Computed values

PBEsol on r2SCAN+rVV10 geometries predicts that a vacuum-separated Hf0.5Zr0.5O2 (101) slab containing 8 cation planes and constructed from the nonpolar orthorhombic structure (space group Pbcn) (indices in the a, b, c = 4.9, 5.7, 5.2 Å setting, Hf/Zr alternating plane by plane, adsorbate-free) (remark: not checked against measurements; it may have no barrier to the lower form; only metastable) has an absolute vacuum-level difference between the two surfaces of 0.06 eV.